| crystal | symmetry | functional | remark | energy of formation [eV/atom] |
|---|---|---|---|---|
| V2W2Ge3Si5 | P4mm, #99 | DFT-r2SCAN | - | -0.19 |
| cadmium thioaluminate | P-42m, #111 | DFT-PBEsol | - | -0.95 |
| ordered LaCl1.5I1.5 | P-6, #174 | DFT (LDA) | doubtful: it includes the strain energy of another functional's geometry | -2.29 |
| CaYCuS3 | C2/m | DFT-HSE06 | - | -1.81 |
| Zn2Cu2Ca | I4/mmm, #139 | DFT-r2SCAN | - | -0.16 |
| ordered Ga0.625Al0.375Sb | R3m, #160 | vdW-DF | doubtful: it includes the strain energy of another functional's geometry | -0.21 |
| Ti6N | P-31m, #162 | MS0 | - | -0.59 |
| PbIn2HgBr4 | C2/m, #12 | r2SCAN+SOC | - | -0.82 |